First-principles data

## cubic Cs₂GeBr₆ [No. 225], (110) surface, 15.1 Å thick film
BLYP+D3(BJ) results
theoretical smallest valence-to-conduction band gap at the same k-point: 1.026 eV

## Y2Cu2O5 [C2/m], (010) surface, 5.8 Å film
HSE06 hybrid DFT results
theoretical smallest valence-to-conduction band gap at the same k-point: 0.556 eV

## orthorhombic Ga₄InAsSb₄ [No. 44], (100) surface, 8.7 Å thick film
DFT (PBEsol) results
theoretical smallest valence-to-conduction band gap at the same k-point: 0.663 eV

## rhombohedral K₅AuP₂ (potassium gold phosphide) [No. 166]
HSE06 hybrid DFT results
theoretical smallest valence-to-conduction band gap at the same k-point: 2.046 eV

## Mg2ZnTe3 [Cc], (010) surface, 20.1 Å film
HSEsol results
theoretical smallest valence-to-conduction band gap at the same k-point: 2.876 eV

## monoclinic KAsF₆ [No. 12], (010) surface, 7.7 Å thick film
HSE06 hybrid DFT results
theoretical smallest valence-to-conduction band gap at the same k-point: 8.492 eV

## tetragonal CdHg₂ZnS₄ (cadmium mercury zinc sulfide) [No. 121]
HISS+SOC results
theoretical smallest valence-to-conduction band gap at the same k-point: 1.778 eV

## monoclinic CrAgO₃F [No. 12], sheet, number of layers: 2
SCAN+rVV10 results
theoretical smallest valence-to-conduction band gap at the same k-point: 2.036 eV

## Li2PbF6 [P-31m]
DFT-LDA results
theoretical smallest valence-to-conduction band gap at the same k-point: 2.968 eV

## MgGaNO [Pca21]
r2SCAN+SOC results
theoretical smallest valence-to-conduction band gap at the same k-point: 2.639 eV

## orthorhombic Hg₂ZnS₃ (mercury zinc sulfide) [No. 36], (010) surface, 3.5 Å thick film
optB88-vdW results
theoretical smallest valence-to-conduction band gap at the same k-point: 1.381 eV

## tetragonal MgHg₂Zn₂Te₅ (magnesium mercury zinc telluride) [No. 119], (100) surface, 8.9 Å thick film
HSEsol results
theoretical smallest valence-to-conduction band gap at the same k-point: 1.711 eV